{"compound": "Sc2Au2SnGe", "space_group": "P-4m2", "method": "SCAN", "electron band mass [mₑ]": 0.60}